DFT results

- Ag₂BaSiTe₄ [I222]: r2SCAN+rVV10 silver 4d density of states at the Fermi energy per eV per silver atom 0.007, barium 5d density of states at the Fermi energy per eV per barium atom 0.019, silicon 3p density of states at the Fermi energy per eV per silicon atom 0.001, tellurium 5s density of states at the Fermi energy per eV per tellurium atom 0.00, tellurium 5p density of states at the Fermi energy per eV per tellurium atom 0.021